Calculated properties

We ran r²SCAN on RbLu2F7 (rubidium lutetium fluoride) (space group I-4m2, No. 119) and found that its density ρ is 5.30 g/cm³, its energy relative to competing phases is 91 meV atom⁻¹ and its energy of cohesion is 5.62 eV/atom.
When SnNbSe2 (tin niobium selenide) (space group P-6m2, No. 187) is calculated with r2SCAN+rVV10, the density ρ is 6.87 g/cm³, the energy relative to competing phases is 84 meV atom⁻¹, the energy of cohesion is 4.61 eV/atom and the density of states at the Fermi level is 0.38 per eV per atom.